First-principles data

We ran r2SCAN+rVV10 on CuCd2AlSe4 [I-42m] and found that its bulk modulus is 63 GPa.
We ran DFT (r2SCAN) on ordered Zr0.25Ti0.75B2 [P6/mmm] and found that its bulk modulus is 255 GPa.
When magnesium cyanamide [R-3m] is calculated with DFT (r2SCAN), the bulk modulus is 106 GPa.
We ran DFT (r2SCAN) on WIr2 [Cmcm] and found that its bulk modulus is 370 GPa.
We ran DFT (r2SCAN) on NaLiYScSeS3 [R3m] and found that its bulk modulus is 51 GPa.
We ran r2SCAN+rVV10 on ZrSeS2 [P21/m] and found that its bulk modulus is 39 GPa.
We ran r2SCAN+U on Na6Cu3Ti2GeO12 [C2/m] and found that its bulk modulus is 115 GPa.
We ran DFT (r2SCAN) on scandium(III) sulfide [C2/m] and found that its bulk modulus is 61 GPa.